DFT results

HSE06 run on Ag in Fm-3m finished: calculated energy band gap = 0.00 eV; vs measured: band gap 0 eV (a metal, no gap)
HSEsol run on ordered Hf₁.₅Zr₀.₅Pd₃Ag in I4mm, #107 finished: calculated energy band gap = 0.00 eV
HSE06 run on AgMnAlTe₃ in Cm, #8 (remark: not the ground state) finished: calculated energy band gap = 1.42 eV
mTASK run on Mn₂As in P4/nmm, #129, +2% axial strain in the [100] direction finished: calculated energy band gap = 0.00 eV
rVV10 run on stibnite Sb2S3 in Pnma, +4.5% biaxial strain in the (001) plane finished: calculated energy band gap = 0.86 eV; vs measured: unstrained Sb2S3 (orthorhombic, Pnma): band gap 1.7 eV (300 K)
HLE16 run on SrTiO₃ in P2₁/m, #11, -3% axial strain in the [001] direction finished: calculated energy band gap = 3.85 eV; vs measured: unstrained SrTiO3 (perovskite): band gap 3.2 eV (approximate value)
HSE03 run on RbK₄AuP₂ in R-3m, #166 finished: calculated energy band gap = 1.50 eV
HSE06 run on wurtzite CdO finished: calculated energy band gap = 1.13 eV; vs measured: CdO (phase not stated): band gap 0.84 eV (low-temperature data where available)
HSE06 run on NbTi₂C₂N in P3m1, #156, with the lattice vectors of HfTi₂C₂N finished: calculated energy band gap = 0.00 eV
HISS run on Hg2Pd3 in C2/m finished: calculated energy band gap = 0.00 eV
GGA-PBEsol run on NaBiHf2O6 in Imm2, -2% uniaxial strain along [001] finished: calculated energy band gap = 2.87 eV
LAK run on KAg₂CuO₂ in I4/mmm, #139, with the lattice vectors of KNa₂CuO₂ finished: calculated energy band gap = 0.00 eV
vdW-DF-cx run on CaLaNi in Cmcm, #63 finished: calculated energy band gap = 0.00 eV
r2SCAN+D3(BJ) run on ZrPtSe₂Te₂ in P3m1, #156 finished: calculated energy band gap = 0.00 eV
HSE06 run on L12 Fe₃Pt, ε_biax = -1.2% in the (110) plane finished: calculated energy band gap = 0.00 eV
HSE06 run on TiMo₃CN in Imm2, #44 finished: calculated energy band gap = 0.00 eV
HSE06 run on NaIn₂GaI₄ in P2/m, #10, -1.5% axial strain in the [001] direction finished: calculated energy band gap = 1.89 eV
HSE06 run on Ba₃SiO₅ in I4/mcm, #140 finished: calculated energy band gap = 5.01 eV
rSCAN run on RhCu₂Al₃ in P4/mmm, #123 finished: calculated energy band gap = 0.00 eV
HSE12s+SOC run on Cu₂GeSTe₂ in Cm, #8 finished: calculated energy band gap = 0.00 eV
HSEsol run on ordered In₀.₅Ga₀.₅Te in P3m1, #156, ε_biax = +2.4% in the (0001) plane finished: calculated energy band gap = 0.33 eV
HSE06 run on AlGa₂PSb₂ in I-4m2, #119 finished: calculated energy band gap = 1.14 eV
HSE06 run on Ag2MnPbSe4 in I-42m finished: calculated energy band gap = 0.00 eV
HISS+SOC run on SrPdAg₄ in P-6m2, #187 finished: calculated energy band gap = 0.00 eV
AM05 run on ordered K₀.₅Rb₁.₅PtH₂ in P-4m2, #115, -2.4% axial strain in the [100] direction finished: calculated energy band gap = 1.83 eV
HISS run on Mg3Hf4Zr2 in P-1, at 4 GPa finished: calculated energy band gap = 0.00 eV
LDA (VWN) run on CaLa2CSn in P4/mmm finished: calculated energy band gap = 0.00 eV
HSE06 run on YCu₂Sn in I4/mmm, #139, with the lattice vectors of YRh₂Sn finished: calculated energy band gap = 0.00 eV
LDA run on CaMg2Se3 in Immm finished: calculated energy band gap = 2.08 eV
optB88-vdW run on InAl3Ga3P4Sb3 in Cm, +3% biaxial strain in the (001) plane, other dimensions held (remark: doubtful: the gap is so narrow that the bands may be crossed or inverted) finished: calculated energy band gap = 0.13 eV
HSE06 run on BaLaH₅ in C2/c, #15 finished: calculated energy band gap = 2.56 eV
GGA-PBEsol run on MgMn₃SeTe₃ in C2, #5 finished: calculated energy band gap = 1.14 eV